Calculated properties

Within r2SCAN molecular dynamics, the recoil ejection of In from the surface of bare In0.5Ga0.5As(110) surface (In bound to the surface by 3 In-As bonds and 0.71 Å lower than the top atom of the slab, kicked 25° off the outward normal along a random unobstructed azimuth, 1.46 nm² lateral cell, 0 K) (remark: not checked against measurements) is found to have an outward kinetic energy left to the In once it has escaped (estimated after a recoil of 6.46 eV) of 0.26 eV, an outward kinetic energy left to the In once it has escaped (estimated after a recoil of 7.108 eV) of 0.62 eV and an outward kinetic energy left to the In once it has escaped (estimated after a recoil of 8.557 eV) of 1.73 eV.